{"compound": "SnPS3", "space_group": "R-3, #148", "system": "-3% uniaxial strain along [11-20], other dimensions held", "method": "HSE06", "theoretical bandgap [eV]": 1.99}
{"compound": "Y2Si3", "space_group": "Fdd2, #43", "system": "on the lattice of Sc2Si3", "method": "HSE06", "theoretical bandgap [eV]": 0.00}